First-principles data

| Compound | Space group | Theory | Result |
|---|---|---|---|
| hexagonal Zr3SiC2 | P63/mmc, hexagonal | DFT-r2SCAN | lowest principal value of ρ_e-ph at 300 K from r2SCAN with any correction for spin-orbit interaction 29.75 micro-ohm cm |
| monoclinic CrVO2(OH)2 | C2/m, monoclinic | DFT-HSE06 | calculated minimum direct band gap 2.89 eV |